Calculated properties

HfO2 (hafnium oxide) in Pca2_1, W_i center, lowest-energy structure on the migration pathway by HSE (remark: not checked against measurements) => lowest principal value of the elastic dipole (positive if it expands the crystal) (charge +2, Fermi level at the valence band top) 14.9 eV, middle principal value of the elastic dipole (positive if it expands the crystal) (charge +2, Fermi level at the valence band top) 23.9 eV, highest principal value of the elastic dipole (positive if it expands the crystal) (charge +2, Fermi level at the valence band top) 28.5 eV
Cu2ScAl in Fm-3m, r2SCAN structure by LAK + Boltzmann transport with a constant mean free path (remark: not checked against measurements) => transverse orbital magnetoresistance Δρ/ρ (averaged over three axes, with field times mean free path at 100 T nm) 0.68 %, transverse orbital magnetoresistance Δρ/ρ (averaged over three axes, with field times mean free path at 1000 T nm) 39 %, longitudinal orbital magnetoresistance Δρ/ρ (averaged over three axes, with field times mean free path at 100 T nm) 0.19 %, longitudinal orbital magnetoresistance Δρ/ρ (averaged over three axes, with field times mean free path at 1000 T nm) 3.7 %